First-principles data

With PBEsol, we obtain for cubic KH (#225) a density of 1.537 g/cm³, a mean distance to the nearest neighbour of 2.788 Å, a lattice constant a of 5.576 Å and a mean distance from the K site to its 6 nearest neighbours of 2.788 Å. When it is measured, the density is 1.43 g/cm³ (B1) and a = 5.708 Å (fcc).

With PBEsol, we obtain for hexagonal Nb2CSn (#194) (constrained to the Nb2CAs lattice) a mean distance to the nearest neighbour of 2.303 Å and a mean distance from the Sn site to its 6 nearest neighbours of 2.732 Å.

Calculations on hexagonal LiIr (#187) with LDA yield an energy of formation of -0.19 eV per atom.

Calculations on tetragonal CaRu2P2 (#139) (constrained to the CaRu2As2 lattice) with PBEsol yield a density of states within about 0.2 eV of the Fermi level of 0.275 states/eV per atom.

With LDA, we obtain for rock-salt CaSe (#225) (at 4 GPa) a mean electron mass of 0.33 electron masses.

Calculations on wurtzite InN (at 4.5 GPa) with HSEsol yield a computed band gap of 0.80 eV. Experimentally, InN (P63mc) at ambient pressure has a band gap of 0.7 eV (approximate).

Calculations on NaCl-type CaS (-0.75% biaxial strain parallel to (001)) with PBE yield a hole mass (harmonic mean over directions) of 0.498 m_e, an energy relative to the unstrained cell of 1.152 meV/atom and a mean in-plane stress, positive in tension of -1.078 GPa.

With r2SCAN, we obtain for cubic TiNi2Pt (#225) (remark: without LO-TO splitting) a top optical phonon of 203 cm⁻¹.

Calculations on rhombohedral BaHgO2 (#166) with PBEsol yield a static permittivity of 8.4.

With SevenNet-l3i5 (machine-learned potential), we obtain for rhombohedral NaTaP2 (#166) a lowest optical phonon at the zone centre (negative if imaginary) of 130.0 cm⁻¹.

With LDA, we obtain for marcasite-type OsP2 (Pnnm) an elastic Debye temperature of 564.0 K.

Calculations on beta-cristobalite SiO2 (#122) (+3% biaxial strain parallel to (001), zero out-of-plane strain) with r2SCAN yield an energy relative to the unstrained cell of 3.088 meV/atom and a mean in-plane stress, positive in tension of 1.357 GPa.